compound  case  functional  effective CN of Sn  mean interatomic distance from Sn to its bonded neighbors [Å]  effective CN of Hf  mean interatomic distance from Hf to its bonded neighbors [Å]  effective CN of Zr  mean interatomic distance from Zr to its bonded neighbors [Å]
antipolar orthorhombic (Pbca) Hf0.5Zr0.5O2 doped with 6.25 cat.% Sn  in-plane cell vectors of the polar phase's (111) plane scaled by -2% biaxial strain, own orientation of lowest energy, one special quasi-random Hf15Zr15Sn2O64 cell  r2SCAN+rVV10  6.8  2.113  6.8  2.123  6.8  2.134